DFT results

r2SCAN+rVV10 on r2SCAN geometries gives cleavage through a sheet of Hf on Al sites in the (111) plane of Al (Fm-3m) (3.63 Hf per nm² or 1 per 4 primitive cells of the plane, neutral cell, cut between atomic planes 2.30 Å apart) (remark: the same calculation in r2SCAN missed its lab check) a segregation energy per Hf atom from the bulk to the relaxed fracture surface (negative for an embrittler) of 0.32 eV and a relative shift of the relaxed separation work from the pure-crystal value of 8.3 %.